DFT results

When monoclinic K2SrUTe4 (#10) is calculated with r²SCAN+rVV10 shifted to the HSE06 gap, the refractive index at 589 nm (at 28° from c) is 2.38, the refractive index at 589 nm (along b) is 2.64 and the refractive index at 589 nm (at 10° from a) is 2.75.
We ran r2SCAN on monoclinic Sc3Zr2Co2 (#12) and found that its net magnetic moment is 0.00 μB per atom.
We ran r2SCAN on rhombohedral Sc4MnGa3 (#166) and found that its mean Bader basin volume (Sc) is 12.4 Å³, its mean Bader basin volume (Mn) is 22.3 Å³ and its mean Bader basin volume (Ga) is 26.4 Å³.
When monoclinic V2MoTe6 (#12) is calculated with r²SCAN+rVV10, the theoretical band gap is 0.00 eV.
We ran r2SCAN on monoclinic La2RhZnIn (#11) and found that its plasma frequency is 2.76 eV, its rms Fermi velocity is 4.07 ×10⁵ m/s, its resistivity times mean free path is 27.9 ×10⁻¹⁶ Ω m², its lowest plasma frequency is 2.37 eV, its highest plasma frequency is 3.24 eV and its resistivity times mean free path along best axis is 21.5 ×10⁻¹⁶ Ω m².
When rhombohedral Fr4ZnSb2 (#166) is calculated with r²SCAN+rVV10, the volume is 53.5 Å³ per atom.
We ran r²SCAN+U on monoclinic Li4CuCo5O12 (#5) and found that its theoretical least direct gap is 1.35 eV.
We ran r2SCAN on YRhAs (Pnma) and found that its states at the Fermi level is 0.67 per eV per atom.
We ran r²SCAN+rVV10 on triclinic C18H36F6N4NiO6S4 (#2) and found that its electron density of states mass is 13 m_e, its effective density of conduction states at 300 K is 1.2e+21 per cm³, its distance to the next conduction band is 2.44 eV, its hole density of states mass is 17 m_e, its effective density of valence states at 300 K is 1.8e+21 per cm³ and its distance to the next valence band is 0.23 eV.
We ran r2SCAN on hexagonal Sc2Re3Al (#194) and found that its resistivity times mean free path along worst axis is 18.1 ×10⁻¹⁶ Ω m².
We ran r2SCAN on rhombohedral Y8SiAs4S3 (#166) and found that its mean Bader basin volume (Y) is 15.6 Å³, its mean Bader basin volume (Si) is 33.5 Å³, its mean Bader basin volume (As) is 32.7 Å³ and its mean Bader basin volume (S) is 29.0 Å³.
We ran r2SCAN on orthorhombic CaInGa3 (#31) and found that its formation energy is -0.32 eV per atom.
When triclinic RhSi4As4 (#1) is calculated with r2SCAN, the mean Bader charge (Rh) is -0.69 e, the mean Bader charge (Si) is 1.04 e and the mean Bader charge (As) is -0.86 e.
When La5CoAl2 (Pbam) is calculated with r2SCAN, the quadrupole coupling size (Al) is 2.67 MHz and the highest NQR line (Al) is 0.787 MHz.
When NaCu2CmF8 (I422) is calculated with r2SCAN, the sizes of spin moments (with spin-orbit coupling, Cu) is 0.75 μB, the sizes of spin moments (with spin-orbit coupling, Cm) is 6.26 μB and the net spin moment (with spin-orbit coupling) is 4.84 μB per formula unit.
We ran r2SCAN on tetragonal PrFe2Ge2 (#139) and found that its colour CIELAB (L*) is 73, its colour CIELAB (a*) is -2, its colour CIELAB (b*) is 6 and its colour CIELAB (C*) is 6.